Computed values

gaseous AlMe2(NSi2H6), name: (disilylamido)dimethylaluminium | CCSD(T)//ωB97X-D3(BJ) | first vertical ionization energy: 9.74 eV
a-In-Ga-O (cation ratio In:Ga = 1:1), O atom (neighbours Ga at 1.92 Å (which has 4 O), In at 2.12 Å (5 O), In at 2.15 Å (5 O); 2.53 Å from the defect) at an O vacancy (charge 0; the missing O was bonded to 3 Ga; nearest metals Ga at 1.5 Å, Ga at 1.7 Å, Ga at 2.5 Å, In at 3.0 Å and Ga at 3.3 Å) | LAK with a full core hole on r2SCAN geometries (remark: such values missed their lab check; a learned potential made the glass) | ΔE$_{onset}$ (O K-edge XAS, relative to the same atom without the defect): 0.06 eV | O K-edge XAS centroid shift vs. the same atom in the defect-free structure: -0.04 eV
side-chain bond scission in cyclo[C(C(CH$_2$)(CH$_3$))CHCHC(CH$_3$)CHCH]* to form cyclo[C(C(CH)(CH$_3$))CHCHC(CH$_3$)CHCH]* and H* on Ru(0001) | harmonic transition-state theory on optB88-vdW//rev-vdW-DF2 (remark: the same calculation in rev-vdW-DF2 missed its lab check on barriers) | log10 of the rate constant of the forward reaction in s⁻¹ at 200 °C: 9.0 | log10 of the rate constant of the forward reaction in s⁻¹ at 300 °C: 9.7 | log10 of the rate constant of the forward reaction in s⁻¹ at 400 °C: 10.3 | log10 k$_b$ (s⁻¹ per site, unit coverages) at 300 °C: 7.4 | log₁₀ of the surface reaction probability per collision from the gas phase at 300 °C: 0.0
diamond cubic Si (Fd-3m), B on Si's site next to interstitial Fe, charge 0, spin 3/2, about C3v symmetry, nucleus: Si with 4 Si at 2.35 to 2.36 Å, 4.62 Å from the atom with the most spin, mean of 3 alike | DD-PBE0 on HSE06 geometries | spin density integrated over the atom's Voronoi cell: 0.010 electrons
Zr$_3$Au$_2$Al (Fd$\bar{3}$m, No. 227), r2SCAN structure | DFT-PBEsol | ⟨v$_F$⟩: 1.95 ×10⁵ m/s
gas-phase reaction Al(NEtMe)3 + HF → AlF(NEtMe)2 + HNEtMe | CCSD(T)//PBE0-D3(BJ) (remark: not checked against measurements) | reaction enthalpy at 298 K: -107.1 kJ/mol
SiCl$_3$CH$_3$ on Cu(111) | rev-vdW-DF2 (remark: this method missed its lab check on binding energies) | adsorption Gibbs free energy ΔG$_{ads}$(T, p) at T = 200 °C and p = 10 Pa, harmonic approximation: 0.79 eV | adsorption Gibbs free energy ΔG$_{ads}$(T, p) at T = 300 °C and p = 10 Pa, harmonic approximation: 1.03 eV | adsorption Gibbs free energy ΔG$_{ads}$(T, p) at T = 400 °C and p = 10 Pa, harmonic approximation: 1.26 eV
wurtzite gallium(III) nitride (P6$_3$mc, No. 186), $\mathrm{V_{Ga}}$–$\mathrm{Al_{Ga}}$ pair, charge -1, spin 1, about C1 symmetry, nucleus: N with 3 Ga at 1.92 to 1.93 Å, with the most spin, mean of 2 alike | hybrid DFT (HSE06) | ¹⁴N Fermi contact hyperfine constant: 18.7 MHz | dipolar hyperfine coupling T of ¹⁴N (A∥ = A$_{iso}$ + 2T): 19.1 MHz | e²Qq/h (¹⁴N): 4.08 MHz | asymmetry parameter η: 0.02 | spin density integrated over the atom's Voronoi cell: 0.836 electrons | s-orbital spin population in the atom's PAW sphere: 0.024 electrons
the gas-phase dissociation AlF(NH2) → Al(NH2) + F | PBE0-D3(BJ)//ωB97X-D3(BJ) (remark: not checked against measurements) | BDE at 0 K: 4.89 eV
formation of PtH(OH)Cl2(CO)2 from PtCl2(CO)2 and H2O by gas-phase oxidative addition | ωB97M-V//ωB97X-D3(BJ) (remark: this method missed its lab check on transition metals' reaction enthalpies) | enthalpy of reaction at 298 K: 190.3 kJ/mol | Gibbs free energy of reaction at 100 °C and 1 bar: 240.4 kJ/mol | Gibbs free energy of reaction at 200 °C and 1 bar: 254.1 kJ/mol | Gibbs free energy of reaction at 300 °C and 1 bar: 267.5 kJ/mol | Gibbs free energy of reaction at 400 °C and 1 bar: 280.8 kJ/mol
diamond-structure Ge (Fd-3m) in which Te replaces 0.781% of the atoms (N_Te = 3.4×10²⁰ cm⁻³), periodic array of neutral dopants, at the undoped r2SCAN lattice, no spin-orbit coupling, conduction band edge taken at L | DFT (r2SCAN) (remark: not checked against measurements; its carriers are neither clearly free nor bound) | VBM energy of the doped crystal relative to the pristine VBM, after alignment at the host cores: -0.052 eV | VBM spectral weight: 98 % | percentage contribution of tellurium to the valence band maximum (VBM): 1.1 % | shift of the conduction band minimum on doping, referenced to the host atomic cores: -0.073 eV | Bloch character retained by the conduction band edge: 93 % | percentage contribution of tellurium to the conduction band minimum (CBM): 1.9 %
anatase titania, $\mathrm{Pd_{i}}$ | r2SCAN with HSE06 band edges (remark: a lower state may be missing; an unsure finite-size correction; such peaks were too low in GaN) | luminescence band maximum for radiative capture of an electron by the defect with charge +4: 0.81 eV
bare Mo(110), reaction InMe3 → InMe2* + Me* (InMe3 = trimethylindium) at a full inhibitor layer of (dimethylamino)trimethylsilane (bound by SiMe3(NMe2) → SiC5H14N* + ½ H2; 2.0 per nm²), 1.54 nm² cell, gas at 10 Pa | transition-state theory on rev-vdW-DF2//r2SCAN+rVV10 (remark: not checked against measurements; from a constrained structure, not a true saddle; other bonds change too; the inhibitors move aside, over an unknown barrier; the top may be a constrained point on the way into the layer; with estimated vibrations) | log₁₀ of the net reaction rate per surface site (s⁻¹) at 150 °C, side reactions ignored: -5.9 | log₁₀ of the net reaction rate per surface site (s⁻¹) at 250 °C, side reactions ignored: -5.0 | log₁₀ of the net reaction rate per surface site (s⁻¹) at 350 °C, side reactions ignored: -4.4
low-density non-crystalline InGaZnO$_4$ (mass density 4.75 g/cm³), O vacancy holding two H (charge +1; as H2; the missing O was bonded to 1 Ga and 2 Zn; nearest metals Ga at 1.8 Å, Zn at 2.6 Å, Zn at 2.8 Å, In at 3.1 Å and Ga at 3.7 Å) | HSE06 on r2SCAN geometries (remark: not checked against measurements; a learned potential made the glass; the structure isn't a minimum in HSE06; this form is never the stable one in HSE06) | In, Ga and H hyperfine-induced ESR width (SD of the full spectrum about its centre): 121.3 mT | rms width of the whole ESR spectrum from In, Ga and H hyperfine coupling with the dominant nucleus omitted: 2.6 mT | spin-density participation ratio normalised to a cell of about 170 atoms: 0.022
amorphous Si$_3$N$_4$ film surface with NH$_2$ and NH site densities of 4.3 and 4.3 nm⁻², respectively, reaction Si(OH)(OtBu)3 → C12H27O4Si* + H* (by O-H scission, opening one of the surface's Si-N bonds; Si(OH)(OtBu)3 = tris(tert-butoxy)(hydroxy)silane), 1.16 nm² cell, gas at 10 Pa | transition-state theory on ωB97M-V//r2SCAN+rVV10 (remark: r2SCAN+rVV10 missed its lab check on sticking probabilities; a lower path may exist; crowded by its periodic images; its edge-sharing tetrahedra may be unusually reactive; one patch of a glass that a learned potential made; the slab has a lower form) | Arrhenius activation energy referenced to the adsorbed state at 250 °C: 0.90 eV | decadic logarithm of the rate coefficient in s⁻¹ for reaction out of the adsorbed state at 250 °C: 4.0 | lg(k$_{rev}$/s⁻¹), T = 250 °C: 0.5 | log10 of the forward rate per site in s⁻¹ at 250 °C, ignoring the reverse reaction: 2.2
alpha-quartz silicon dioxide (P3$_2$21, No. 154), $\mathrm{P_{Si}}$, net spin 1 μB at charge 0 and 0 μB at charge -1, in a metastable form at charge 0 | hybrid DFT (HSE06) (remark: one charge is never the lowest (negative U); one vibration describes it poorly; such barriers missed their lab check, and real ones can be far lower) | classical electron trapping barrier from configuration-coordinate potential energy curves, defect charge 0 before capture: 0.00 eV | nonradiative electron capture barrier in the Marcus approximation, charge state 0 before capture: 0.02 eV | classical hole-capture energy barrier from the crossing of the configuration-coordinate curves, initial charge -1: 1.90 eV | Marcus-theory energy barrier to hole capture, initial charge -1: 0.47 eV
bare C54-TiSi2(001), O atom (bonded to C, and to Si and Ti of the surface) of intact adsorbed HCOOH, coverage 0.64 per nm² | r2SCAN ΔSCF on r2SCAN+rVV10 geometries (remark: not checked against measurements; the thin slab distorts; the surface is metastable, as it has a lower form) | O 1s core-electron binding energy shift (ΔCEBE) relative to O bound to C in an isolated HCOOH molecule once the adsorbate-free substrate's work function is added: -2.96 eV | initial-state O 1s chemical shift referenced to C-bonded O in the free HCOOH molecule, after adding the surface's pre-adsorption work function: 0.88 eV | O 1s BE shift due to final-state effects, referenced to O bound to C in HCOOH vapor (WF of the adsorbate-free surface added to the BE): -3.84 eV
t-ZrO$_2$ (100) slab in vacuum (P42/nmc, 7 cation layers), indexed on a 3.6 × 3.6 × 5.2 Å cell, bare | r2SCAN+rVV10 (remark: not checked against measurements) | mean d(M–O_3c) at the surface: 2.16 Å | avg. Bader charge of surface O (CN = 3): -1.32 e
near-interfacial Si atom occupying one C site in a stack of SiO$_2$ on the polar planes of 4H-SiC, 0.4 Å into the 4H-SiC from interface 2, the C face, (000-1), of 4H-SiC against SiO2, at a site bonded to 4 Si | TASK (remark: one site in one model; includes a wider rearrangement of the stack; not converged with the cell's size; the same calculation in HSE06 missed its lab check) | U_eff = E(q+1) + E(q−1) − 2E(q) at q = -1: -2.14 eV
self-adatom on Ir(211) precovered with 16.4 B atoms nm⁻², 1.09 nm² cell | rev-vdW-DF2 (remark: the surface itself rearranges; an adsorbed state may be short-lived) | net QTAIM charge on the adsorbate: -0.25 e | adsorption-induced work function change: -0.08 eV | ω$_{max}$ of the adsorbate (harmonic): 161 cm-1
interstitial H near the interface of SiO2 on Si(110), 5.2 Å into the amorphous SiO2 from interface 2, bonded to 1 O at charge +1, bonded to 1 Si at charge -1 | DFT (r2SCAN) (remark: one site in one model; a lower state of another sort isn't counted; the same calculation in HSE06 missed its lab check) | U_eff = E(q+1) + E(q−1) − 2E(q) at q = 0: -0.92 eV
polar Pca2₁ HfO$_2$ containing Ca on 6.25% of cation sites together with compensating O-site vacancies on 3.12% of O sites, stress-free, one quasi-random Hf30Ca2O62 cell | DFT-PBEsol (remark: not checked against measurements) | K$_{VRH}$: 206 GPa | Hill-averaged shear modulus: 99 GPa
zirconium-doped wurtzite Al$_{0.75}$Sc$_{0.25}$N (18.8% of the cation sites) with 6.25% compensating cation vacancies, stress-free, one quasi-random Al24Sc12Zr9N48 cell, single domain | r2SCAN+rVV10 (remark: not checked against measurements) | piezoelectric coefficient e$_{33}$: 3.55 C/m² | piezoelectric coefficient e$_{31}$: -0.78 C/m² | piezoelectric coefficient e$_{15}$: -0.08 C/m² | thin-film piezoelectric stress constant e31,f (clamped): -3.48 C/m²
one Zn atom on ideal, vacancy-free freestanding monolayer graphene | HSE06+rVV10 on r2SCAN+rVV10 geometries (remark: not checked against measurements) | through-plane migration barrier across the sheet from the landing site: 11.11 eV
single gas-phase pair of neutral Mg and Cd atoms, lowest electronic state found, classical scattering by the repulsive part of the potential, by centre-of-mass energy | scalar-relativistic MP2 (remark: not checked against measurements) | momentum transfer cross-section σ$_{mt}$ at a collision energy of 100 eV: 3.70 Å² | momentum transfer cross-section σ$_{mt}$ at a collision energy of 300 eV: 2.22 Å² | momentum transfer cross-section σ$_{mt}$ at a collision energy of 1000 eV: 1.09 Å² | momentum transfer cross-section σ$_{mt}$ at a collision energy of 3000 eV: 0.518 Å²
gas-phase dissociative electron attachment e⁻ + In(OMe)3 → In(OMe)2⁻ + OCH3 | ωB97M-V//ωB97X-D3(BJ) (remark: not checked against measurements) | minimum energy thermochemically required for the reaction at 0 K: 0.21 eV
the gas-phase dissociative ionization e⁻ + AlH2 → AlH + H⁺ + 2 e⁻ | r2SCAN-D4//ωB97X-D3(BJ) (remark: not checked against measurements) | minimum energy thermochemically required for the reaction at 0 K: 15.92 eV
gaseous CH3Cl, name: chloromethane | ωB97M-V//ωB97X-D3(BJ) | energy change of the cation on relaxation from the neutral geometry: -0.07 eV
corundum-type gallia, Ga vacancy, charge -3, no free-carrier scattering, averaged over directions | PBEsol (partly with r2SCAN force constants) + T-matrix and Boltzmann transport (remark: the same calculation in r2SCAN missed its lab check on dopants that give free carriers; the defect's scattering is probably a little low; the change in the bonds probably reaches beyond the atoms calculated; a lower structure may have been missed; this charge state may not be the stable one) | phonon thermal conductivity at 300 K and a defect density of 1 × 10¹⁷ cm⁻³: 15.2 W/m-K | k$_L$ (300 K, defect conc. 1e18 cm⁻³): 15.2 W/m-K | κ$_L$ at 300 K with 1 × 10¹⁹ defects/cm³: 14.8 W/m-K | lattice thermal conductivity κ$_L$ (300 K, 1e20 defects/cm³): 12.4 W/m-K | phonon heat conductivity for 1 × 10²¹ defects per cubic centimeter at 300 K: 6.78 W/m-K
zincblende SiGe, $\mathrm{V_{Si}}$, an ordered alloy, charge -2, spin 1, about C3v symmetry, nucleus: Ge with 3 Si at 2.41 to 2.44 Å, with the most spin, mean of 3 alike | PBEsol on HSE06 geometries (remark: the ground state is unsure; the isotropic part lacks core polarization) | ⁷³Ge isotropic HF parameter a: -83.9 MHz | ⁷³Ge axial hyperfine parameter b (defined by A∥ = a + 2b): -4.32 MHz
polar Pca2₁ HfO$_2$ containing Mn on 6.25% of cation sites together with compensating O-site vacancies on 3.12% of O sites, stress-free, one quasi-random Hf30Mn2O62 cell, uniform polarization reversal through the tetragonal structure | DFT-PBEsol (remark: the same calculation in r2SCAN+rVV10 missed its lab check; real films switch at far lower fields) | intrinsic coercive field from the maximum slope of the switching path, forward: 13.6 MV/cm | backward-switching intrinsic E$_c$, from the steepest gradient of the energy–polarization path: 9.9 MV/cm
Rh(CH$_3$NC(CH$_3$)NCH$_2$)(CO)$_2$(ads) → Rh(CO)$_2$(ads) + CH$_3$NC(CH$_3$)NCH$_2$(ads) on Rh(111) | optB88-vdW//rev-vdW-DF2 (remark: this method puts whole depositions too far uphill; a bond is so stretched that an adsorbate may be little more than its pieces; a ligand is bound by another atom than usual) | reaction energy with each species adsorbed separately: -0.19 eV